First-principles data

When a sheet of Ga2Te3 (on the lattice of In2Te3) is calculated with PBE, the calculated VBM–CBM gap is 0.00 eV. When ordered In0.5Ga0.5AlO3 in R3 (uniaxial strain ∥ [1-100]: +4.5%, transverse dimensions constant) is calculated with PBE, the average nearest-neighbour interatomic distance is 1.946 angstrom, the shortest O–X distance (X in the first shell) is 1.886 angstrom and the distance from O to its farthest first-shell neighbor is 2.271 angstrom. We ran SevenNet-0 (machine-learned potential) on FePtMn2 in F-43m and found that its minimum optical phonon frequency ω_min at the Γ point (imaginary modes negative) is 123.4 cm-1. When Zr3Mo3C2N4 in P-3m1 is calculated with r2SCAN, the enthalpy of formation is -0.49 eV/atom.